{"compound": "RbK₃N₄F₂", "space_group": "Cm", "method": "DFT-r2SCAN", "lattice parameter a [Å]": 14.19, "lattice parameter b [Å]": 3.835, "c lattice constant [Å]": 7.055, "ρ [g/cc]": 2.577, "nearest-neighbor distance averaged over all atoms [Å]": 2.077, "β (conventional cell) [deg]": 94.91}
{"compound": "RbLiZnO2", "space_group": "I-4m2", "method": "DFT-r2SCAN", "lattice parameter a [Å]": 3.494, "c lattice constant [Å]": 11.51, "ρ [g/cc]": 4.487, "nearest-neighbor distance averaged over all atoms [Å]": 2.217}
{"compound": "SnGe", "space_group": "Pmna", "method": "DFT-r2SCAN", "lattice parameter a [Å]": 4.315, "lattice parameter b [Å]": 8.719, "c lattice constant [Å]": 6.101, "ρ [g/cc]": 5.536, "nearest-neighbor distance averaged over all atoms [Å]": 2.570, "shortest Sn–neighbor distance in the first coordination shell [Å]": 2.654}
{"compound": "BaZrAs2O8", "space_group": "C2/m", "method": "DFT-HSE06", "lattice parameter a [Å]": 8.758, "lattice parameter b [Å]": 5.580, "c lattice constant [Å]": 8.007, "ρ [g/cc]": 4.302, "nearest-neighbor distance averaged over all atoms [Å]": 1.795, "β (conventional cell) [deg]": 92.56}
{"compound": "RbAsF4", "space_group": "C2", "method": "DFT-PBEsol", "lattice parameter a [Å]": 8.001, "lattice parameter b [Å]": 4.722, "c lattice constant [Å]": 6.476, "ρ [g/cc]": 3.455, "nearest-neighbor distance averaged over all atoms [Å]": 2.012, "mean Rb–neighbor distance (10 nearest neighbors) [Å]": 3.102}
{"compound": "TiRuAl2", "space_group": "F-43m", "method": "DFT-r2SCAN", "lattice parameter a [Å]": 6.118, "ρ [g/cc]": 5.887, "nearest-neighbor distance averaged over all atoms [Å]": 2.649}
{"compound": "MgAg2SiS4", "space_group": "I-42m", "method": "DFT-r2SCAN", "lattice parameter a [Å]": 5.468, "c lattice constant [Å]": 11.61, "ρ [g/cc]": 3.793, "nearest-neighbor distance averaged over all atoms [Å]": 2.283, "shortest S–neighbor distance in the first coordination shell [Å]": 2.139, "largest S–ligand distance in the first coordination shell [Å]": 2.139}
{"compound": "Al₂BP₃", "space_group": "P3m1", "system": "biaxially strained by -1% in the (0001) plane", "method": "DFT-r2SCAN", "lattice parameter a [Å]": 3.617, "c lattice constant [Å]": 9.162, "ρ [g/cc]": 2.523, "nearest-neighbor distance averaged over all atoms [Å]": 2.163, "shortest B–neighbor distance in the first coordination shell [Å]": 1.972, "largest B–ligand distance in the first coordination shell [Å]": 2.178}
{"compound": "CdMg₄S₄Se", "space_group": "I4̄m2", "method": "DFT-r2SCAN", "lattice parameter a [Å]": 4.080, "c lattice constant [Å]": 28.71, "ρ [g/cc]": 2.897, "nearest-neighbor distance averaged over all atoms [Å]": 2.476, "shortest S–neighbor distance in the first coordination shell [Å]": 2.453, "largest S–ligand distance in the first coordination shell [Å]": 2.541}
{"compound": "Ta₂NbSiC₄", "space_group": "P3m1", "method": "DFT-r2SCAN", "lattice parameter a [Å]": 3.296, "c lattice constant [Å]": 11.21, "ρ [g/cc]": 8.364, "nearest-neighbor distance averaged over all atoms [Å]": 2.009}
{"compound": "La₃Zn₂Sn₂", "space_group": "Immm", "method": "DFT-r2SCAN", "lattice parameter a [Å]": 4.474, "lattice parameter b [Å]": 4.632, "c lattice constant [Å]": 19.38, "ρ [g/cc]": 6.491, "nearest-neighbor distance averaged over all atoms [Å]": 2.888, "mean Zn–neighbor distance (3 nearest neighbors) [Å]": 2.607}
{"compound": "Pb₃SnSe₃Te", "space_group": "R3m", "system": "biaxially strained by -3% in the (0001) plane", "method": "DFT-r2SCAN", "lattice parameter a [Å]": 4.270}